Compound & Case & Functional & Remark & ²⁷Al Fermi contact coupling A$_{iso}$ [MHz] & Axial part b of the aluminum-27 hyperfine interaction (A∥ = A$_{iso}$ + 2b) [MHz] \\
\hline
2H-AlN & nearest-neighbor $\mathrm{Hf_{Al}}$–$\mathrm{C_{N}}$ pair, charge -1, spin 1/2, about Cs symmetry, nucleus: Al with 4 N at 1.85 to 1.91 Å, 5.29 Å from the atom with the most spin & PBEsol on HSE06 geometries & the isotropic part lacks core polarization & 42.4 & 1.30 \\